Computed values

| formula | space group | functional | result | lab value |
|---|---|---|---|---|
| rock-salt magnesium sulphide | Fm-3m, no. 225 | r2SCAN | E_f -1.7 eV atom⁻¹ | formation enthalpy = -346 kJ/mol (rock salt) |
| W3MoSe8 | P-6m2 | r²SCAN+rVV10 | r2SCAN-BTE κl ∥ a at 300 K 53.89 W/m·K; b-axis κl at T = 300 K obtained by solving the BTE with the r²SCAN functional 53.89 W/m·K; c-axis lattice thermal conductivity at 300 K from the Boltzmann transport equation with r2SCAN 1.40 W/m·K; cutoff MFP giving half of the total lattice thermal conductivity at 300 K by the BTE with the r2SCAN meta-GGA 140.3 nm; isotropic average of the lattice thermal conductivity tensor at 300 K without isotopic disorder (phonon Boltzmann equation, r2SCAN meta-GGA) 39.51 W/m·K; four-phonon contribution to the total scattering rate of heat-carrying phonons at 300 K (BTE, r2SCAN) 2.0 % | - |